Simulation summary

compound; space group; theory; result
Au₄Ni₂La₃; #12; r²SCAN; states at Fermi level with spin-orbit coupling 0.71 per eV per atom
Ti₃Hf; #63; r²SCAN; "states at Fermi level with spin-orbit coupling 0.80 per eV per atom; cohesive energy with spin-orbit coupling 4.95 eV/atom"
WSr₃N₃; #176; r²SCAN; states at Fermi level with spin-orbit coupling 0.12 per eV per atom
Sn₅Rh₆Ca₃; #59; r²SCAN; states at Fermi level with spin-orbit coupling 0.34 per eV per atom